Calculated properties

Compound & Space group & Case & Method & Result & experiment \\
\hline
Pb$_{4}$S$_{3}$O & - & two-dimensional (2D) nanosheet & RPBE & ionization potential 3.6 eV & - \\
HgSe(10$\bar{1}$0) surface & P3$_{2}$21, #154 & 12.4 Å slab & HSE06@PBE & calculated direct band gap 2.132 eV & bulk HgSe (F-43m): band gap = 0.0 eV (zero-gap material) \\